Simulation summary

crystal; symmetry; case; functional; lowest optical phonon at the zone centre (negative if imaginary) [cm⁻¹]
TaWMo2S8; No. 156; -; rVV10; 16.67
HgCu4; No. 87; -; r2SCAN; 103.5
La2CrMoO8; No. 5; uniaxial [001] strain of +3%, laterally clamped; r2SCAN; 88.36
Y2CuZnBi2O2; P-4m2; -; HSE06; 51.66